Computed values

Crystal, Space group, Case, Theory, Remark, Result
Y3AlN, Pm-3m, +1.6% biaxial strain in the (111) plane, DFT-r2SCAN, -, resistivity at 300 K 27.2 μΩ cm
GaAl2P3, I-4m2, -, v2-sregTM, -, computed smallest direct gap 2.006 eV
C₄KN₄Na₃, No. 42, -, DFT-r2SCAN, -, hole mass (harmonic mean over directions) 4.215 m_e; highest zone-centre vibration of the computed cell 2151 cm⁻¹
Cu₆Ge₂S, No. 189, -, DFT-PBEsol, -, lowest optical phonon at the zone centre (negative if imaginary) 64.09 cm⁻¹
Ba₂SSe₃Te₂, No. 42, -, DFT-PBEsol, -, energy of formation -1.07 eV per atom
Cd₇S₂Se₂Te₃, No. 160, -, PET-OMat-S+D3(BJ) (machine-learned potential), -, shear modulus (Hill average) 13.30 GPa; Young's modulus (Hill average) 36.43 GPa; elastic constant C11 68.52 GPa; elastic constant C12 35.85 GPa; elastic constant C13 33.43 GPa; elastic constant C33 75.20 GPa
Cl₂Fe₂OS₂Sr₂, No. 139, -1% [001] uniaxial strain, MACE-MPA-0 (machine-learned potential), -, lowest optical phonon at the zone centre (negative if imaginary) -72.02 cm⁻¹
Hg₃MgTe₅Zn, No. 160, at p = 4.5 GPa, HISS, -, computed smallest direct gap 1.174 eV
BaK₂Mo₂O₈, No. 166, -, DFT-PBEsol, -, mean electron mass 2.40 electron masses
Hf2VS3Te3, P3m1, on the lattice of Hf2NbS3Te3, DFT (LDA), -, net moment 0.13 μB per atom
InB4P2Sb3, R3m, at 4 GPa, TPSS, -, density of states within about 0.2 eV of the Fermi level 0.098 states/eV per atom
KInMo2O8, P-3m1, -, DFT-PBEsol, doubtful: two programs disagree under PBEsol, birefringence (extraordinary less ordinary index) -0.067